Formula	Symmetry	Case	Method	Remark	Result
Ge4SeS3	P-1	F_Se center, atomically ordered alloy	DFT-HSE06	this method missed its lab check	maximum stable charge state 1 e; minimum stable charge q_min -1 e
hexagonal CdSe	-	K_Cd center	r2SCAN+rVV10	-	Bader charge on K for defect charge state q = -1 0.78 e
W(110) with a (2×1) half-layer of O in threefold hollows	-	band of the W-O stretch of O bonded to Hf and three W (the 3rd highest in wavenumber of 3 such; one mode per cell) at the reacting site after the step HfCl4 → HfCl3* + Cl*, 1.1 nm² supercell	rev-vdW-DF2	not checked against measurements; the product may have lower forms	out-of-plane IR intensity per cell 0.3 km/mol
amorphous In-Zn oxide (In:Zn = 1:3)	-	O atom (of a hydroxyl; neighbours Zn at 2.07 Å (which has 5 O), Zn at 2.17 Å (4 O), In at 2.21 Å (5 O); H at 0.982 Å; 0.98 Å from the defect) at interstitial H (charge -1; as a hydroxyl; nearest metals In at 2.4 Å, In at 2.5 Å, Zn at 2.6 Å, Zn at 2.8 Å and In at 3.0 Å)	r2SCAN ΔSCF	a learned potential made the glass; it may ionize in a larger cell; metals trap two of the electrons, and in HSE06 such forms are almost never as stable as charge +1; without the cell's charged background, about 0.2 eV higher per unit of positive charge	O 1s chemical shift in binding energy, referenced to the average of all O sites in the defect-free film 1.05 eV
HfZrO4	Pc	Ta_Hf–La_Zr center, polar orthorhombic phase, Hf and Zr in alternate (001) planes, charge +1, spin 1/2, about C1 symmetry, nucleus: O with 1 O at 2.07 Å, 2 Hf at 2.20 to 2.33 Å and 2 Zr at 2.22 to 2.27 Å, 2.07 Å from the atom with the most spin	DD-PBE0 on HSE06 geometries	a lower, rearranged state exists	a_iso(¹⁷O) -67.6 MHz; A_dip(¹⁷O) (A∥ = A_iso + 2A_dip) -65.2 MHz; eQV_zz/h at the ¹⁷O nucleus -6.35 MHz; atomic spin population (Voronoi partitioning) 0.399 electrons
alpha-Al2O3	R-3c	interstitial Fe, charge +2	DFT-r2SCAN	such values missed their lab check, which had only other elements; the ground state's spin is unsure	initial-state EB(defective) − EB(pristine) for Al 2p, averaged over 2 atoms 2.2 Å from the defect center 1.01 eV; initial-state EB(defective) − EB(pristine) for Al 2p, averaged over 6 atoms 2.8 Å from the defect center 0.85 eV
Si	Fd-3m	Pd on Si's site at the 30° Shockley partial, Burgers vector 1/6⟨112⟩, line along ⟨110⟩, glide plane (111), core structure: glide set, with its core atoms paired along the line, one defect per 15.4 Å of line	DFT-r2SCAN	not checked against measurements	0/-1 charge-state transition energy at the dislocation core, referenced to the bulk valence band edge 0.54 eV; (+1/0) transition level above the bulk valence band maximum for the defect in bulk material 0.24 eV; (0/-1) transition level above the bulk valence band maximum for the defect in bulk material 0.66 eV
clean (10-10) facet of GaN	-	ordered monolayer of the thiol C12H23F3S (R-SH → RS* + H*, R = 12,12,12-trifluorododecyl, H* on a surface anion), 4.06 molecules/nm², 2 per cell	optB88-vdW on rev-vdW-DF2 geometries	not checked against measurements	energy of reaction per attached molecule starting from the unfunctionalised substrate and the gas (negative if downhill) -4.18 eV
beta-Si3N4	-	V_N–Ti_Si center, 3-fold Si-coordinated N site, mean distance 1.73 Å, total magnetic moment 0 μB for q = +3 and 1 μB for q = +2, metastable configuration for q = +3	HISS	one charge is never the lowest (negative U); such barriers missed their lab check, and real ones can be far lower	classical hole capture barrier at charge +2 from the configuration coordinate diagram 0.08 eV; Marcus hole-capture barrier, q = +2 0.03 eV
wurtzite AlN	-	Zr_Al–Ca_Al center, charge 0, atom: N with 2 Al at 1.85 Å, 1 Zr at 2.00 Å and 1 Ca at 2.23 Å, 2.0 Å from the defect	HSE06 ΔSCF on r2SCAN geometries	such values missed their lab check	change in nitrogen 1s binding energy from its perfect-crystal value -0.52 eV
perovskite BaZrO3 with 2 Zr replaced by Sn in a supercell of 8 formula units	-	one quasi-random cell, stress-free, space group Cmcm, pseudocubic axes a ≤ b ≤ c	DFT-PBEsol	the same calculation in r2SCAN+rVV10 missed its lab check; its symmetry isn't settled	soft-mode frequency ωs in the a direction 108 1/cm; soft TO mode frequency for E ∥ b 108 1/cm; soft-mode frequency along the c axis 108 1/cm; soft-mode fraction of the ionic dielectric constant along a 0.27; Δε_soft/ε_ion along b 0.27; fractional soft-mode contribution to ε_ion along c 0.47
one additional H atom incorporated in an amorphous Ru70Ta30 matrix	-	in one cell, at the most stable site, with nearby atoms Ru 1.84, Ru 1.85, Ru 2.02, Ta 2.31, Ta 2.48 Å away, without zero-point energy	DFT-r2SCAN	this method missed its lab check on diffusion barriers; a learned potential made the glass	solution energy E_sol at the lowest-energy site (per atom, referenced to H2 gas) -0.20 eV